{"formula": "Si(001)–Ni2P interface", "xc": "r2SCAN", "interfacial energy γ [J/m^2]": 0.73}